Simulation summary

## Cs2BaHg2F4 (C2/m)
HSE06 hybrid DFT results
computed least direct gap: 2.50 eV

## AgPd3O3 (Pmm2)
r2SCAN meta-GGA results
volume: 13.3 Å³ per atom

## TiNi2Zn (Fm-3m)
r2SCAN meta-GGA results
formation energy: -0.41 eV per atom

## IrTeI (C2/m)
r2SCAN+rVV10 results
magnetic moment: 0.00 μB per atom

## SrAu2(SO4)4 (C2/c)
r2SCAN+rVV10 results
formation energy: -1.39 eV per atom

## BiSeI (bismuth selenoiodide) (Pnma)
G0W0 from r2SCAN (with r2SCAN's spin-orbit coupling added) results
computed least direct gap by G0W0 with spin-orbit coupling: 1.62 eV
computed excess of the least direct gap over the band gap by G0W0 with spin-orbit coupling: 0.01 eV

## monoclinic Ba2BiSbO6
r2SCAN meta-GGA results
remark: without LO-TO splitting
highest zone-center phonon: 684 cm⁻¹

## orthorhombic thallium(I) fluoride (Pbcm)
HSE06 hybrid DFT results
computed band gap: 3.79 eV

## SrZnGeO4 (I-4)
r2SCAN, of the electrons alone, at long wavelengths results
refractive index: 1.787
birefringence: 0.025

## Ca5Sn2As6 (Pbam)
r2SCAN meta-GGA results
volume: 25.9 Å³ per atom

## BaCu2GeS4 (I-42m)
r2SCAN meta-GGA results
magnetic moment: 0.00 μB per atom

## Heusler Rh2MnSn (Fm-3m)
r2SCAN meta-GGA results
formation energy: -0.60 eV per atom

## BaAcNi3As3O (P4/nmm)
r2SCAN meta-GGA results
formation energy: -1.31 eV per atom

## Pb2SeI2 (R-3m)
r2SCAN+rVV10, averaged at 300 K results
mean hole mass: 0.439 mₑ

## PtTl (P63/mmc)
DFT (PBEsol) results
phonon-limited resistivity at 300 K along the best direction: 5.54 μΩ cm
ratio of the highest to the lowest resistivity by direction: 1.94
phonon-limited resistivity at 77 K by Ziman's formula: 1.41 μΩ cm
rise of the phonon-limited resistivity with temperature at 300 K: 0.343 % per K
Drude lifetime of the electrons at 300 K: 19.7 fs
plasma energy in PBEsol: 6.13 eV

## Pd2CdZn (P4/mmm)
r2SCAN meta-GGA results
phonon-limited resistivity at 300 K along the best direction in r2SCAN: 2.59 μΩ cm
ratio of the highest to the lowest resistivity by direction in r2SCAN: 1.73
phonon-limited resistivity at 77 K by Ziman's formula in r2SCAN: 0.67 μΩ cm
rise of the phonon-limited resistivity with temperature at 300 K in r2SCAN: 0.35 % per K
Drude lifetime of the electrons at 300 K: 26.9 fs
plasma energy in r2SCAN: 7.10 eV

## Zr4RhAs (I422)
PBEsol with the coupling to phonons results
Sommerfeld coefficient γ: 16.00 mJ/(mol K²)

## BaAg2Bi2 (P21/m)
r2SCAN+rVV10 results
formation energy: -0.47 eV per atom

## Ba2CaLaSb3 (P3c1), temperature: 600
r2SCAN+rVV10 results
lattice thermal conductivity in its best direction at 600 K by the Boltzmann equation in r2SCAN: 0.58 W/(m K)
mean lattice thermal conductivity with one isotope of each element at 600 K by the Boltzmann equation in r2SCAN: 0.46 W/(m K)
share of the heat-carrying phonons' scattering that is by four-phonon collisions at 600 K by the Boltzmann equation in r2SCAN: 13 %
free path beyond which half of the heat is carried at 600 K by the Boltzmann equation in r2SCAN: 10.6 nm
lattice thermal conductivity along a at 600 K by the Boltzmann equation in r2SCAN: 0.39 W/(m K)
lattice thermal conductivity along b at 600 K by the Boltzmann equation in r2SCAN: 0.39 W/(m K)

## TaVN2 (P-6)
DFT (PBEsol) results
formation energy: -1.26 eV per atom

## Tl2Cu2ThTe4 (C2/m)
r2SCAN+rVV10 results
formation energy: -0.63 eV per atom

## RbBiTi2O6 (Imm2)
LDA, of the electrons alone results
refractive index: 2.508
birefringence: 0.292

## Rb2Ni3S4 (Fmmm), temperature: 600, bands: hse06, doping: 21
Boltzmann transport at a constant relaxation time (r2SCAN's bands fitted to HSE06's, with spin-orbit coupling) results
Seebeck coefficient with 10²¹ holes per cm³ at 600 K from the bands alone: 116 μV/K
conductivity mass with 10²¹ holes per cm³ at 600 K: 1.50 mₑ
complexity factor with 10²¹ holes per cm³ at 600 K: 1.7
peak power factor with holes at 600 K for 10 fs: 29.0 μW/(cm K²)
peak power factor with holes at 600 K for 10 fs along the best axis: 43.5 μW/(cm K²)
ratio of the best axis's peak power factor with holes at 600 K to the worst axis's at that doping: 575.6

## KAsTe2 (R-3m)
r2SCAN, of the electrons alone, at long wavelengths results
birefringence: 1.795
refractive index: 3.752

## CaZn3Ga2 (Cmmm)
r2SCAN meta-GGA results
density: 5.80 g/cm³
cohesive energy: 2.30 eV/atom
states at Fermi level: 0.262 per eV per atom

## MgNbB4 (Immm)
r2SCAN meta-GGA results
volume: 9.3 Å³ per atom

## Li9Nb3Cd2 (P4/mmm)
DFT (PBEsol) results
volume: 18.0 Å³ per atom

## Sr2N (P-3m1)
phonons alone in PBEsol, at 300 K results
mean free path of electrons at 300 K: 42.8 nm

## ordered PtSe0.5S0.5 (P-4m2)
r2SCAN meta-GGA results
remark: without LO-TO splitting
highest zone-center phonon: 427 cm⁻¹

## Rb2TiF6 (rubidium hexafluorotitanate) (P63mc)
r2SCAN meta-GGA results
remark: without LO-TO splitting
highest zone-center phonon: 643 cm⁻¹

## Ca2OF2 (P-3m1)
r2SCAN meta-GGA results
density: 3.28 g/cm³
energy above competing phases: 62 meV/atom
cohesive energy: 5.53 eV/atom

## RbCuO (I4/mmm)
rev-vdW-DF2 results
density: 4.18 g/cm³
energy above competing phases: -56 meV/atom